| formula | space group | case | theory | remark | result | lab value |
|---|---|---|---|---|---|---|
| InN | F-43m, No. 216 | - | rev-vdW-DF2 | - | heat of formation -0.02 eV per atom | InN (P63mc): formation enthalpy = -4.2 kcal/mol (298 K) |
| GeIn4O8 | C2/m, No. 12 | - | SevenNet-l3i5+D3(BJ) (machine-learned potential) | - | bulk elastic modulus 70 GPa | - |
| gamma-AlTi | - | constrained to the TiGa lattice | DFT (PBEsol) | - | softest optical mode frequency at q = 0 (negative if unstable) 295.6 cm⁻¹ | - |
| Bi2Fe2LiNa | P4mm, No. 99 | - | WC | - | N(E) within ~0.2 eV of EF 0.377 states/eV per atom; maximum local spin moment 2.409 μB | - |
| fluorite-type Al2Cu | - | at p = 5 GPa | r2SCAN meta-GGA | - | N(E) within ~0.2 eV of EF 0.264 states/eV per atom; average electron speed at the Fermi level 11.92 10⁵ m/s | - |
| CdCu2 | I4/mmm | on the lattice of ScCu2 | r2SCAN meta-GGA | - | theoretical band gap 0.00 eV | - |
| B3P4Sc | Amm2, No. 38 | - | DFT-LDA | - | N(E) within ~0.4 eV of EF 0.246 states/eV per atom | - |
| Li2O6SbTa | R-3, No. 148 | - | vdW-DF-C09 | - | softest optical mode frequency at q = 0 (negative if unstable) 64.13 cm⁻¹ | - |
| AlPS4 | I222, No. 23 | +2.4% isotropic strain within the (001) plane | DFT-LDA | doubtful: it relaxed to a cell whose proportions differ from the given one's by over 8% | softest optical mode frequency at q = 0 (negative if unstable) 72.34 cm⁻¹ | - |
| ordered In0.25Al0.75As | R3m, No. 160 | -0.8% isotropic strain within the (0001) plane | SevenNet-l3i5 (machine-learned potential) | - | average volume per atom 24.9 Å³/atom | - |
| Al2GaSb3 | Imm2, No. 44 | +1% uniaxial strain parallel to [010] | HSE06@PBE | - | theoretical minimum direct energy gap 1.249 eV | - |
| ordered Mg0.5Zn0.5O | Pmn21, No. 31 | +2% isotropic strain within the (001) plane | SCAN | - | conduction-band effective mass 0.29 mₑ | - |
| Co3F3O4P | R3, No. 146 | - | r2SCAN meta-GGA | - | magnetic moment per atom 0.00 μB/atom | - |
| HfN2Nb | Imma, No. 74 | at p = 10 GPa | r2SCAN meta-GGA | - | average volume per atom 10.8 Å³/atom | - |
| orthorhombic Ge2Mo | - | +3% uniaxial strain parallel to [001] | DFT (PBE) | - | N(E) within ~0.4 eV of EF 0.173 states/eV per atom; E_strained − E_unstrained 12.00 meV/atom; σ_uniaxial (tensile > 0) 7.833 GPa | - |
| Bi2LaLi | P4/nmm, No. 129 | -0.75% uniaxial strain parallel to [110] | r2SCAN meta-GGA | - | σ_uniaxial (tensile > 0) -0.759 GPa | - |
| CoFe7 | Im-3m, No. 229 | [110] axis strained by -3%, remaining dimensions unchanged | DFT (PBE) | - | magnetic moment per atom 2.24 μB/atom | - |
| MoTaTe4 | - | atomically thin sheet | DFT (PBEsol) | doubtful: it includes the strain energy of another functional's geometry | heat of formation -0.27 eV per atom | - |
| BrHg2Sb | R3m, No. 160 | - | PBE+D3(BJ) | - | average volume per atom 35.6 Å³/atom | - |
| O5TiW | Pmm2, No. 25 | -0.8% uniaxial strain parallel to [010] | r2SCAN meta-GGA | - | theoretical band gap 0.46 eV | - |
| FeNaO6Y2 | R-3, No. 148 | [0001] axis strained by +3%, remaining dimensions unchanged | PET-OMat-S (machine-learned potential) | - | E_strained − E_unstrained 4.189 meV/atom; σ_uniaxial (tensile > 0) 3.522 GPa | - |
| N4NbTi3 | R-3m, No. 166 | +3% isotropic strain within the (0001) plane | DFT (PBEsol) | - | strain along the (0001) plane normal -2.431 % | - |
| AlHf | P-6m2, No. 187 | -1% uniaxial strain parallel to [1-100] | vdW-DF-cx | - | N(E) within ~0.2 eV of EF 1.072 states/eV per atom; average electron speed at the Fermi level 3.764 10⁵ m/s; E_strained − E_unstrained 0.086 meV/atom; σ_uniaxial (tensile > 0) -0.397 GPa | - |
| GeHfN8Si4 | I-4, No. 82 | -4.5% biaxial strain in (001), no Poisson relaxation | DFT (PBE) | - | E_strained − E_unstrained 74.19 meV/atom; average in-plane stress (σxx + σyy)/2 (tensile > 0) -25.57 GPa | - |